First-principles data

compound & space group & system & method & result \\
\hline
SrCaSc$_4$O$_8$ & No. 216 & under biaxial strain of +0.75% in the (110) plane & PBEsol & volume 13.6 Å³ per atom \\
Sr2CN2BrI & Cm & - & optB86b-vdW & calculated E$_g$ 3.96 eV \\